DFT results

Calculations on TiAl3 (I4/mmm) with r2SCAN+D3(BJ) yield a density of states within about 0.4 eV of the Fermi level of 0.349 states/eV per atom.
With DFT (r2SCAN), we obtain for a Bi dopant on a Te site (Bi_{Te}) (site 2 of 3) in Ba2GaTe4 (P2_1/m) (site fraction 1/16) a lattice constant a of 8.185 Å, a lattice constant b of 6.810 Å, a lattice constant c of 9.903 Å, a mean distance from the doped site to its nearest neighbour of 2.656 Å and a change in volume per atom of 0.320 %.
Calculations on MgRh2Zn2 (P4/mbm) with DFT-LDA yield a density of states within about 0.2 eV of the Fermi level of 0.347 states/eV per atom.
Calculations on HfTaB4 (P6/mmm) with hybrid DFT (HSE06) (remark: doubtful: it includes the strain energy of another functional's geometry) yield a formation energy of -0.92 eV per atom.